Calculated properties

When tetragonal In<sub>4</sub>P<sub>2</sub>AsSb in I-4 is calculated with PBEsol+D3 (remark: doubtful: it includes the strain energy of another functional's geometry), the energy of formation is -0.15 eV/atom.
We ran DFT (PBEsol) on tetragonal MnAg<sub>2</sub> in P4/nmm (remark: not the ground state) and found that its elastic constant C33 is 147.8 GPa, its elastic constant C44 is 63.09 GPa, its largest spin moment on one atom is 3.232 μB, its Poisson's ratio (Hill average) is 0.325, its longitudinal speed of sound in a polycrystal is 4.351 km/s and its transverse speed of sound in a polycrystal is 2.216 km/s.